At the r²SCAN+U+rVV10 level, K3Mo2Cl9 (P6_3/m) shows a nearest neighbours (Mo–Cl) of 2.40 Å and a nearest neighbours (K–Cl) of 3.20 Å.
At the r²SCAN+U level, Zn2CrV3O8 (R-3) shows an electrons per atom (filled shells, Zn 3d) of 9.9, a band centre from the valence band top (filled shells, Zn 3d) of -6.11 eV, an electrons per atom (filled shells, Cr 3d) of 4.1, a band centre from the valence band top (filled shells, Cr 3d) of -3.11 eV, an electrons per atom (filled shells, V 3d) of 3.1 and a band centre from the valence band top (filled shells, V 3d) of -2.55 eV.